Experiment gives In2S3 (I41/amd) a formation enthalpy of -356 kJ/mol. With r2SCAN+D3(BJ), we obtain for tetragonal In2S3 an energy of formation of -0.85 eV per atom.
Calculations on BaZn2AlGe (I4mm, #107) with DFT-r2SCAN yield an energy of formation of -0.37 eV per atom.
Calculations on Hf3CoSi3 (C2/m, #12) with DFT (LDA) (remark: doubtful: it includes the strain energy of another functional's geometry) yield an energy of formation of -0.93 eV per atom.
Calculations on hexagonal InGaO3 (P63/mmc, #194) with optPBE-vdW yield an energy of formation of -1.89 eV per atom.